Calculated properties

Q: What does r2SCAN molecular dynamics give for the recoil ejection of Mo from the surface of bare Mo(100) (kick along the outward normal to the Mo atom, which has 9 Mo-Mo bonds to the surface and is outermost, 0.79 nm² cell at 0 K, one trajectory after a recoil of 6.766 eV)?
A: The force pulling the Mo back (at 167.36 fs) is 0.58 eV/Å, the force pulling the Mo back (at 209.36 fs) is 0.36 eV/Å and the force pulling the Mo back (at 269.36 fs) is 0.18 eV/Å.